DFT results

Calculations on Ti on Ga's site near the interface of amorphous Al2O3 on amorphous InGa3Zn2O8 (0.4 Å into the amorphous InGa3Zn2O8 from interface 1, at a site bonded to 4 O, Fermi level at the VBM of amorphous InGa3Zn2O8, against hcp Ti and α-Ga) with DFT-HSE06 (remark: one site in one model; a hybrid's energy for a metal is a doubtful reference; not checked against measurements) yield a defect formation energy E_f for q = +1 of -6.27 eV and a defect formation energy E_f for q = 0 of -2.62 eV.
Calculations on NH3-assisted hydrolysis of the Si–N bond in the silicon nitride cluster model Si(NH2)(OH)2-NHSiH3 in aqueous solution (3 additional explicit waters, etchant concentration 1 mol/L, associative mechanism, alternative to the lowest-energy path located) with PBE0-D3(BJ)/SMD//B3LYP-D4 (remark: this method missed its lab check; ωB97M-V's Si-N barriers are far below those from measured etch rates) yield a Gibbs free energy barrier at 25 °C (largest rise from the reactants or any preceding minimum) of 49.7 kJ/mol.